Simulation summary

Task: estimate the PBEsol + transition-state theory with r2SCAN vibrations result for the Si adatom on Ru/Si-terminated CsCl-type RuSi(110) (ideal cut) (remark: the same calculation in r2SCAN missed its lab check on pure metals' adatoms).
Answer: log10[Dd (cm²/s)] along [001] at T = 300 °C -7.2, log10(δD_s / cm³ s⁻¹) at 100 °C along [001], stoichiometric crystal -21.9, log10(δD_s / cm³ s⁻¹) at 300 °C along [001], stoichiometric crystal -18.0 and log10(δD_s / cm³ s⁻¹) at 400 °C along [001], stoichiometric crystal -17.0